Formula; Space group; Theory; Result
SrAuSn; C2/m; r²SCAN; "unscreened free-electron (Drude) plasma energy 3.82 eV; lowest principal unscreened plasma frequency 3.02 eV; lowest bulk plasmon energy 11.59 eV; solar absorptance αs (opaque) 47 %; visible light transmittance of a 10 nm film 23 %; hyperbolic bandwidth 0.00 eV"
CsLi2TeI; I4mm; HSE; calculated energy gap 3.63 eV
CeAuI6; P-1; r2SCAN+rVV10; "first-neighbor distance r(Au–I) 2.71 Å; first-neighbor distance r(Ce–I) 2.97 Å"
K2BaOsO5; Immm; r²SCAN; CBM effective mass 1.30 m_e
LaAsO4; I41/a; r²SCAN; "effective mass of electrons in the (001) plane 1.1 m_e; me* along c 1.2 m_e"
lithium pyroarsenate (Li4As2O7); P-1; r²SCAN; volume 11.6 A^3/atom
MgPt3(SO4)6; R3; r2SCAN shifted to the HSE06 gap; "ordinary-ray index of refraction at a wavelength of 589 nm 2.25; RI at 589 nm (along c) 2.31"
La2Co2Sn; Cmmm; r²SCAN; Co-projected spin moment magnitude from a calculation with spin-orbit coupling 1.64 Bohr magnetons
bismuth orthoborate (BiBO3); P2/c; r²SCAN; "electron effective mass at 3° from the normal to the ab plane 0.74 m_e; electron effective mass along [010] 1.3 m_e; electron effective mass along a direction 3° from [100] 1.4 m_e"
CsK2PuO5; Immm; r²SCAN; "ΔE_hull 0.0 meV/atom; cohesive energy per atom 4.49 eV atom⁻¹; crystallographic density Dx 5.19 g/cm^3; formation enthalpy with spin-orbit coupling -2.348 eV atom⁻¹"
YBr2Cl; C2/m; r2SCAN+rVV10; calculated energy gap 4.23 eV
CuAu2InTe4; I-42m; r2SCAN+rVV10; "3d-projected local density of states at the Fermi level per eV per copper atom 0.30; 5d-projected local density of states at the Fermi level per eV per gold atom 0.38; 5s-projected local density of states at the Fermi level per eV per indium atom 0.019; 5p-projected local density of states at the Fermi level per eV per indium atom 0.078; 5s-projected local density of states at the Fermi level per eV per tellurium atom 0.011; 5p-projected local density of states at the Fermi level per eV per tellurium atom 0.76"
Ca2Au6Ge; Fm-3m; r²SCAN; "Au 5d orbital occupancy per atom 9.8; Au 5d-band center vs. EF (occupied states) -4.71 eV; Ge 4s orbital occupancy per atom 1.6; Ge 4s-band center vs. EF (occupied states) -9.56 eV; Ge 4p orbital occupancy per atom 3.3; Ge 4p-band center vs. EF (occupied states) -4.26 eV"
CaLaAuTe3; P2_1/m; r2SCAN with spin–orbit coupling; "SOC-induced valence-band spin splitting 0.00 meV; k-linear spin-splitting coefficient of the valence band 0.00 eV Å; conduction-electron spin splitting 0.00 meV; conduction-band spin-splitting coefficient α 0.00 eV Å"
Fr2Al2As2O7; Imm2; r2SCAN with spin–orbit coupling; r²SCAN energy gap with spin-orbit interaction 4.00 eV
AgPuH2Cl8; P-1; r2SCAN+rVV10; "depth of the other spin channel's band edge below the valence band maximum 0.03 eV; energy of the other spin channel's band edge above the conduction band minimum 1.79 eV"
alpha-lithium aluminum hydride; P2_1/c; r2SCAN shifted to the HSE06 gap; "energy at which direct absorption first reaches 1 per micrometre 6.33 eV; calculated E_onset − Eg 0.60 eV; energy at which direct absorption first reaches 10 per micrometre 6.61 eV; α_dir(589 nm) 0.00 per μm; ideal solar cell efficiency for a 0.5 μm thick absorber with direct absorption only 0.0 %"
Ga2Al2GeO8; C2/m; r²SCAN; "Vzz(Ga) 3.82 ×10²¹ V/m²; electric field gradient asymmetry η at the gallium nucleus 0.91; absolute value of eQV_zz/h at the gallium nucleus 15.8 MHz; highest Ga NQR frequency 8.92 MHz; Vzz(Al) 0.90 ×10²¹ V/m²; electric field gradient asymmetry η at the aluminum nucleus 0.90"
Ba4Se3Cl; I4/mmm; r2SCAN+rVV10; "Ba 5p orbital occupancy per atom 6.0; Ba 5p-band center vs. EF (occupied states) -14.79 eV; Se 4p orbital occupancy per atom 5.4; Se 4p-band center vs. EF (occupied states) -3.73 eV; Cl 3p orbital occupancy per atom 5.8; Cl 3p-band center vs. EF (occupied states) -6.73 eV"
TlInCl2; P4mm; r2SCAN+rVV10; "ΔE_hull 47 meV/atom; cohesive energy per atom 2.99 eV atom⁻¹; crystallographic density Dx 5.47 g/cm^3; formation enthalpy with spin-orbit coupling -1.037 eV atom⁻¹"
Rb2CoPd2S4; Fmmm; r2SCAN+rVV10; enthalpy of formation -0.83 eV atom⁻¹
Ce2US6; Immm; r²SCAN; "ΔE_hull 41 meV/atom; cohesive energy per atom 5.42 eV atom⁻¹; crystallographic density Dx 5.62 g/cm^3; formation enthalpy with spin-orbit coupling -1.972 eV atom⁻¹"
HfPt9Al2; P4/mmm; r²SCAN; "optical reflectivity R at 450 nm 63 %; optical reflectivity R at 550 nm 62 %; optical reflectivity R at 633 nm 57 %; optical reflectivity R at 650 nm 56 %"
Pd4CuAl5; P4/mmm; r²SCAN; enthalpy of formation -0.76 eV atom⁻¹